Calculated properties

aqueous [Ce(SO4)2(OH)(H2O)5]²⁻, dodecahedral, doublet, ligand bound by 2 sulfuryl O; ligand, in any protonation state: sulfate; ωB97M-V/SMD//B3LYP-D4 with no outer waters; lowest Wiberg bond order from Ce to the ligand's sulfuryl O 0.36; highest Wiberg bond order from Ce to the ligand's sulfuryl O 0.38; Ce–OH Wiberg bond index 0.75; smallest Ce–O(water) Wiberg bond index (WBI) 0.24; greatest Ce–Ow Wiberg index among the water ligands 0.30
monoanion [Ce(SO4)2(H2O)6]⁻ in water solution, tricapped trigonal prismatic, doublet, ligand bound by 3 sulfuryl O; ligand, in any protonation state: sulfate; ωB97M-V/SMD//B3LYP-D4 with no outer waters; lowest Wiberg bond order from Ce to the ligand's sulfuryl O 0.33; highest Wiberg bond order from Ce to the ligand's sulfuryl O 0.43; smallest Ce–O(water) Wiberg bond index (WBI) 0.26; greatest Ce–Ow Wiberg index among the water ligands 0.31
aqueous [Ce(SO4)2(OH)(H2O)3]⁻, distorted dodecahedral, singlet, ligand bound by 4 sulfuryl O; ligand, in any protonation state: sulfate; ωB97M-V/SMD//B3LYP-D4 with no outer waters; lowest Wiberg bond order from Ce to the ligand's sulfuryl O 0.49; highest Wiberg bond order from Ce to the ligand's sulfuryl O 0.56; Ce–OH Wiberg bond index 1.25; smallest Ce–O(water) Wiberg bond index (WBI) 0.34; greatest Ce–Ow Wiberg index among the water ligands 0.35